Simulation summary

## Au2Cu(10-10) surface (P-62m), film thickness 6.5 Å
vdW-DF-C09 results
remark: doubtful: it includes the strain energy of another functional's geometry
surface energy per unit area: 1.7 J/m^2

## TiSi(010) surface (Cmmm), film thickness 6.2 Å
DFT (LDA) results
remark: doubtful: it includes the strain energy of another functional's geometry
surface energy per unit area: 1.5 J/m^2

## LuCuO3(100) surface (Pnma), film thickness 9.1 Å
DFT (PBEsol) results
surface energy per unit area: 1.1 J/m^2

## Ba2H3I (P-3m1), (11-20) surface, 11.1 Å film
hybrid DFT (HSE06) results
surface energy per unit area: 0.4 J/m^2

## Sr2In2O5(100) surface (C2/m), film thickness 19.2 Å
r²SCAN+rVV10 results
surface energy per unit area: 0.8 J/m^2

## Cu8Sb(110) surface (I4/mmm), film thickness 11.0 Å
PET-MAD-S 1.6 (machine-learned potential) results
surface energy per unit area: 1.8 J/m^2

## CsAuSe3(010) surface (C2/c), film thickness 13.1 Å
DFT (LDA) results
remark: doubtful: it includes the strain energy of another functional's geometry
surface energy per unit area: 0.3 J/m^2

## MoPt3Pd3 (P63/m), (0001) surface, 11.2 Å film
DFT (PBEsol) results
surface energy per unit area: 2.0 J/m^2

## CaZnAs(010) surface (C2/m), film thickness 8.4 Å
DFT (r2SCAN) results
surface energy per unit area: 0.7 J/m^2

## Sr4ZnIn(110) surface (P4/mmm), film thickness 11.2 Å
SOGGA results
remark: doubtful: it includes the strain energy of another functional's geometry
surface energy per unit area: 0.5 J/m^2

## Zr2MoAu(110) surface (P4/mmm), film thickness 7.2 Å
r²SCAN+SOC results
remark: doubtful: it includes the strain energy of another functional's geometry
surface energy per unit area: 1.9 J/m^2

## InAl5(110) surface (P4/mmm), film thickness 6.3 Å
DFT (PBEsol) results
surface energy per unit area: 0.9 J/m^2

## BeCu2Br4(100) surface (I-42m), film thickness 14.0 Å
DFT (LDA) results
remark: doubtful: it includes the strain energy of another functional's geometry
surface energy per unit area: 0.2 J/m^2

## Na2TiTeO6 (R-3), (11-20) surface, 8.1 Å film
DFT (r2SCAN) results
surface energy per unit area: 1.2 J/m^2

## LaY4P5(100) surface (Immm), film thickness 8.0 Å
SevenNet-0 (machine-learned potential) results
surface energy per unit area: 1.3 J/m^2

## TlMnCl3(001) surface (Pnma), film thickness 7.2 Å
r²SCAN+rVV10 results
surface energy per unit area: 0.3 J/m^2